DFT results

We ran harmonic transition-state theory on RPBE//rev-vdW-DF2 on Co(CH₃C(O)CC(CH₃)O)* → Co* + CH₃C(O)CC(CH₃)O* on Co/Si-terminated CoSi₂(110) (remark: the surface itself rearranges; the barrier may be too low, as DFT didn't follow the whole path) and found that its base-10 logarithm of the per-site reverse rate constant in s⁻¹ at 300 °C and unit coverages is 8.1.

When the conversion of Ru(cyclo[CCHCHCHCH])* to Ru* and cyclo[CCHCHCHCH]* on RuAl(110) with both Al and Ru in the terminating layer is calculated with harmonic transition-state theory on optB88-vdW//rev-vdW-DF2 (remark: the same calculation in rev-vdW-DF2 missed its lab check on barriers; no saddle, and the path may rise further), the base-10 logarithm of the per-site reverse rate constant in s⁻¹ at 300 °C and unit coverages is 7.6.

When the reaction SiH3Cl* → SiH2Cl* + H* on Si-terminated tetragonal MoSi2(112) precovered with 3.6 (Cp) per nm² (1.65 nm² cell) is calculated with harmonic transition-state theory on RPBE//rev-vdW-DF2 (remark: the layer rearranges into a higher form than its reference, and a lower one may exist; the search may have missed a lower arrangement of the layer), the base-10 logarithm of the per-site reverse rate constant in s⁻¹ at 300 °C and unit coverages is 5.1 and the log10 of the reactive uptake coefficient at 300 °C, excluding site blocking by the layer is -18.0.

We ran harmonic transition-state theory on rev-vdW-DF2 on the bond-breaking step HCOOH* → CHOH* + O* on chlorine-precovered ruthenium (0001), 5.9 Cl nm⁻² (1.02 nm² cell) (remark: this method missed its lab check on clean surfaces' barriers; an adsorbed state may be short-lived) and found that its base-10 logarithm of the per-site reverse rate constant in s⁻¹ at 300 °C and unit coverages is 5.2.

We ran harmonic transition-state theory on r2SCAN+rVV10//rev-vdW-DF2 on the reaction Al(CH3CH(CH2)CH3)3* + CuCl* → Al(CH3CH(CH2)CH3)3Cl* + Cu* on Al/Cu-terminated η2-CuAl(001) (axes b < c < a) (remark: the same calculation in rev-vdW-DF2 missed its lab check on barriers; only an estimate, as no saddle converged) and found that its base-10 logarithm of the per-site reverse rate constant in s⁻¹ at 300 °C and unit coverages is 2.3.

We ran harmonic transition-state theory on optB88-vdW//rev-vdW-DF2 on the step SiH₂I₂* → SiHI₂* + H* on EtCp-precovered CoSi(100) (Co/Si termination, 1.9 EtCp nm⁻²) (1.56 nm² cell) (remark: the same calculation in rev-vdW-DF2 missed its lab check on clean surfaces' barriers) and found that its base-10 logarithm of the per-site reverse rate constant in s⁻¹ at 300 °C and unit coverages is 9.9 and its log10 of the reactive uptake coefficient at 300 °C, excluding site blocking by the layer is 0.0.

We ran harmonic transition-state theory on RPBE//rev-vdW-DF2 on SiH₃I* → SiH₂I* + H* on the Sc/Si-terminated ScSi(010) surface (lattice constants c < a < b) (remark: a bond is so stretched that an adsorbate may be little more than its pieces; the path may rise further; the barrier may be far too high, as the path may not begin at the reactant's lowest pose; it probably has a faster way to split; only an estimate, as no saddle converged) and found that its base-10 logarithm of the per-site reverse rate constant in s⁻¹ at 300 °C and unit coverages is -0.8.

When the reaction SiCl3F* → SiCl2F* + Cl* on Ni/Si-terminated NiSi(010) (axes b < a < c) is calculated with harmonic transition-state theory on RPBE//rev-vdW-DF2, the base-10 logarithm of the per-site reverse rate constant in s⁻¹ at 300 °C and unit coverages is -2.0 and the reactive sticking coefficient at 300 °C (log10) is -14.5.